First-principles data

PET-OMAD-S+D3(BJ) (machine-learned potential) run on monoclinic CdZn₃S₃Se (space group Cm, #8), neutral S monovacancy (site 3 of 3), under +1.6% of biaxial strain in the (001) plane (on the ordered crystal's own axes), 32-atom cell, from the pure elements finished: defect formation energy = 3.65 eV
r2SCAN+D3(BJ)-ATM run on monoclinic Sc₅InN₆ (space group P2/m, #10), neutral In antisite on the Sc site (site 2 of 3), 24-atom cell, from the pure elements finished: defect formation energy = 4.72 eV
r2SCAN meta-GGA run on hexagonal TaPbS₂ (space group P6₃/mmc, #194), neutral Pb antisite on the S site, 32-atom cell, from the pure elements (remark: doubtful: it includes the strain energy of another functional's geometry) finished: defect formation energy = 4.14 eV
r2SCAN meta-GGA run on monoclinic ZrTi₄N₅ (space group C2/m, #12), neutral N monovacancy (next to 6 Ti), 30-atom cell, from the pure elements finished: defect formation energy = 3.19 eV
r2SCAN meta-GGA run on Sn2SeS3, neutral S vacancy in a sheet, 36-atom cell, from the pure elements (remark: doubtful: it includes the strain energy of another functional's geometry) finished: defect formation energy = 1.89 eV
r2SCAN meta-GGA run on rhombohedral Cd₂TiSnO₆ (space group R3, #146), neutral Cd monovacancy (site 1 of 2), 40-atom cell, from the pure elements finished: defect formation energy = 5.98 eV
MACE-MPA-0 (machine-learned potential) run on Ge5Si9 (space group P1), neutral Si vacancy (site 6 of 9), 28-atom cell, Ge-rich finished: defect formation energy = 2.17 eV
DFT (PBE) run on hexagonal VMoN₂ (space group P6₃/mmc, #194), neutral vanadium antisite on the Mo site, 32-atom cell, from the pure elements finished: defect formation energy = -1.22 eV
SevenNet-l3i5+D3(BJ) (machine-learned potential) run on trigonal SrAlGeH (space group P3m1, #156), neutral Al monovacancy, 36-atom cell, from the pure elements finished: defect formation energy = 1.04 eV
DFT-LDA run on rhombohedral Sc₂InAlO₆ (space group R3, #146), neutral Sc monovacancy (site 1 of 2), 40-atom cell, from the pure elements (remark: doubtful: it includes the strain energy of another functional's geometry) finished: defect formation energy = 13.85 eV
DFT (PBE) run on trigonal NbVC (space group P3m1, #156), neutral vanadium antisite on the Nb site, 27-atom cell, from the pure elements (remark: doubtful: it includes the strain energy of another functional's geometry) finished: defect formation energy = -0.07 eV
SevenNet-0 (machine-learned potential) run on GaAlP2 (space group R3m), neutral Ga vacancy, 28-atom cell, from the pure elements finished: defect formation energy = 2.96 eV